H diffusing along a symmetric Σ5 (210)[001] tilt boundary in BCC niobium by DFT (PBEsol) (remark: the same calculation in r2SCAN missed its lab check) -> diffusion barrier of interstitial H along [001] 0.20 eV, diffusion barrier of interstitial H along [1-20] 0.35 eV
diffusion of H along the Σ9 (221)[1-10] symmetric tilt grain boundary of fcc Cu by r2SCAN meta-GGA (remark: this method missed its lab check) -> diffusion barrier of interstitial H along [1-10] 0.16 eV, diffusion barrier of interstitial H along [11-4] 0.42 eV